When sodium aluminum selenide (NaAlSe₂) in C2/m, #12 is calculated with DFT-PBEsol, the calculated energy band gap is 2.56 eV.
When the (100) surface of Ca-Sc-Zn compound CaSc₂Zn₉ in C2/m, #12 (d_slab = 4.3 Å) is calculated with DFT-HSE06 (remark: doubtful: it includes the strain energy of another functional's geometry), the specific surface energy is 1.19 J/m2.
We ran DFT-HSE06 on a Lu-on-Hf substitution (15-fold site) in hafnium titanium palladium arsenide (Hf₂TiPd₄As₄) in P1, #1 (1-in-6 replacement) and found that its calculated electronic gap between occupied and empty levels is 0.000 eV.
When the (100) surface of Ti-Co compound TiCo in Pnma, #62 (d_slab = 5.2 Å) is calculated with DFT-HSE06, the N(E) within ~0.2 eV of EF is 0.277 states/eV per atom.
We ran DFT-PBEsol on the (100) surface of Y-Co-Ga compound YCo₂Ga₂ in P4/nmm, #129 (d_slab = 6.0 Å) and found that its work function is 4.12 eV.
When a (010) film of Tl4InI5 (about 10 Å thick, with Au for the outermost In) is calculated with DFT (LDA), the CBM depth below vacuum is 4.02 eV.
We ran DFT-PBEsol on the (100) surface of calcium iridium phosphide (CaIrP) in I4₁md, #109 (d_slab = 8.3 Å) and found that its work function is 3.34 eV.
When a Cu-on-Pt substitution (site 1 of 4) in Pt-Zn-Sn compound Pt₉Zn₂Sn in P4/mmm, #123 (1-in-18 replacement) is calculated with r²SCAN+rVV10, the N(E) within ~0.4 eV of EF is 0.608 states/eV per atom.
When the (101) surface of niobium boride (Nb₃B₂) in P4/mbm, #127 (d_slab = 4.3 Å) is calculated with BEEF-vdW (remark: doubtful: it includes the strain energy of another functional's geometry), the specific surface energy is 3.38 J/m2.
When a neutral He interstitial in Ta4NbMo3 in Pmmm (32-atom cell, from the pure elements) is calculated with DFT-r2SCAN, the defect formation enthalpy ΔHf is 3.75 eV.
When a Pt-on-Pd substitution in Mn-Fe-Pd-Ni compound MnFe₂Pd₂Ni₇ in P-4m2, #115 (1-in-8 replacement) is calculated with DFT-PBEsol, the energy of substitution is -0.46 eV.
We ran r²SCAN+D3(BJ) on the (001) surface of La-Pd-Sn compound LaPd₄Sn₆ in I-42m, #121 (d_slab = 15.0 Å) and found that its N(E) within ~0.2 eV of EF is 0.427 states/eV per atom.
We ran DFT-PBEsol on hafnium zirconium molybdenum nitride (HfZr₂MoN₄) in P3m1, #156 and found that its N(E) within ~0.4 eV of EF is 0.512 states/eV per atom.
We ran TASK on yttrium iron chromium silicide (YFeCrSi₂) in I-4m2, #119 and found that its N(E) within ~0.2 eV of EF is 0.555 states/eV per atom, its near-EF spin polarization is -37.81 % and its highest spin magnetic moment among all atomic sites is 2.497 μ_B.
We ran MEAM (force field) on the (001) surface of Fe-Co-Ni compound FeCo₄Ni₇ in P-1, #2 (d_slab = 6.0 Å) and found that its specific surface energy is 1.70 J/m2.
When the (100) surface of barium palladium germanide (BaPdGe₃) in I4mm, #107 (d_slab = 6.8 Å) is calculated with HSE12s (remark: doubtful: it includes the strain energy of another functional's geometry), the specific surface energy is 0.74 J/m2.